First-principles data

When a C–S defect pair (CGe–SGe) in diamond-cubic germanium (at the measured lattice, charge +1, spin 1/2, about C3v symmetry, nucleus: Ge with 4 Ge at 2.45 Å, 7.49 Å from the atom with the most spin, mean of 3 alike) is calculated with r2SCAN on HSE06 geometries (remark: the isotropic part lacks core polarization), the isotropic ⁷³Ge hyperfine constant is -1.74 MHz and the anisotropic ⁷³Ge hyperfine coupling constant b (A∥ = a + 2b) is -0.40 MHz.